InBNSb (#8) by DFT-PBE -> ρ 5.395 g/cm³, nearest-neighbor distance averaged over all atoms 1.787 Å, a-axis length 4.435 Å, b lattice parameter 6.321 Å, unit-cell parameter c 6.071 Å, interaxial angle β in the conventional cell 109.0 deg
Sc₂InGaO₆ (#164), +0.8% equibiaxial strain in (0001) by DFT-PBEsol -> atomic volume 12.2 Å^3/atom
HgZnSe2 (P3m1), +4.5% shear strain between [11-20] and [1-100] by DFT-PBEsol -> lowest optical-branch frequency at the BZ center (negative for an imaginary mode) 28.74 cm-1
lithium zinc phosphide (#216) by DFT-PBEsol -> νH 0.190, longitudinal wave speed cL in a polycrystal 6.184 km/s, transverse elastic wave velocity in the polycrystal 3.827 km/s, θD from elastic constants 507.0 K
Li₅BiO (#216) by DFT-PBEsol -> a-axis length 7.819 Å, ρ 3.607 g/cm³, nearest-neighbor distance averaged over all atoms 2.130 Å
cubic perovskite CaVO₃, P = 9 GPa by DFT-PBE -> calculated E_gap 0.00 eV
L10 CoNi (P4/mmm), at 15 GPa by rev-vdW-DF2 -> atomic volume 10.0 Å^3/atom
RuCo₃Si₈ (#65), P = 5 GPa by GFN1-xTB (tight binding) -> atomic volume 14.0 Å^3/atom
NaMnS₂O₈ (#150) by DFT (r2SCAN) -> net magnetic moment μ 0.33 μB per atom
Cd₃ZnS₂Se₂ (#6) by SevenNet-0 (machine-learned potential) -> atomic volume 26.4 Å^3/atom
MoCoZn₂ (#123), [001]–[110] shear strain: +2.25% by DFT-PBE -> net magnetic moment μ 0.43 μB per atom
RhCo6Ni5 (P3m1), +1.6% uniaxial strain along [0001] by MACE-MPA-0 (machine-learned potential) -> strain energy Es 2.774 meV/atom, uniaxial normal stress (compression negative) 4.867 GPa